the reaction CHCHCCO* → CHCHC* + CO* on Rh(100)
functional: RPBE//rev-vdW-DF2
activation energy from the adsorbed reactant: 0.54 eV